rev-vdW-DF2 predicts that OOH on (111)-oriented iridium with a preadsorbed MeCp density of 1.9 × 10¹⁴ cm⁻² (1.61 nm² cell) (remark: an adsorbed state may be short-lived) has a shortest adsorbate-to-substrate O–Ir bond distance of 1.99 Å, an intra-adsorbate O–O bond length of 1.47 Å and a d_O–H of the adsorbed species of 1.00 Å.